Computed values

r²SCAN predicts that CrRh2O6 (P-31m) has a nearest neighbours (Cr–O) of 1.93 Å and a nearest neighbours (Rh–O) of 1.97 Å.
r²SCAN predicts that HfP2S6 (P4_2/m) has a nearest neighbours (P–S) of 2.01 Å and a nearest neighbours (Hf–S) of 2.58 Å.
r²SCAN predicts that BaScHO2 (P3_221) has a nearest neighbours (Sc–O) of 2.00 Å, a nearest neighbours (Sc–H) of 2.22 Å and a nearest neighbours (Ba–O) of 2.78 Å.
r2SCAN+U+rVV10 gives TiVBr6 (P-31m) a nearest neighbours (Ti–Br) of 2.53 Å and a nearest neighbours (V–Br) of 2.59 Å.
r²SCAN gives HfFeGe2 (Pbam) a nearest neighbours (Fe–Ge) of 2.43 Å, a nearest neighbours (Ge–Ge) of 2.50 Å and a nearest neighbours (Hf–Ge) of 2.73 Å.
r²SCAN gives CaCu2 (P6/mmm) a nearest neighbours (Cu–Cu) of 2.40 Å and a nearest neighbours (Ca–Cu) of 3.08 Å.
r²SCAN gives V6CoPt (Pm-3) a nearest neighbours (V–V) of 2.30 Å, a nearest neighbours (V–Co) of 2.62 Å and a nearest neighbours (V–Pt) of 2.65 Å.
r²SCAN gives Cs2AgPtO4 (Amm2) a nearest neighbours (Ag–O) of 1.99 Å, a nearest neighbours (Pt–O) of 1.99 Å and a nearest neighbours (Cs–O) of 2.98 Å.
r²SCAN predicts that Y3Sc4Ir4 (Immm) has a nearest neighbours (Sc–Ir) of 2.63 Å and a nearest neighbours (Y–Ir) of 3.01 Å.
r2SCAN+U gives K4PaPu3O12 (Im-3m) a nearest neighbours (Pu–O) of 2.13 Å, a nearest neighbours (Pa–O) of 2.16 Å and a nearest neighbours (K–O) of 3.03 Å.
r2SCAN+rVV10 gives AuSe3 (Pnma) a nearest neighbours (Se–Se) of 2.40 Å and a nearest neighbours (Au–Se) of 2.53 Å.
r²SCAN gives ZrNi12In3 (P4/mmm) a nearest neighbours (Ni–In) of 2.61 Å, a nearest neighbours (Ni–Ni) of 2.61 Å and a nearest neighbours (Zr–Ni) of 2.62 Å.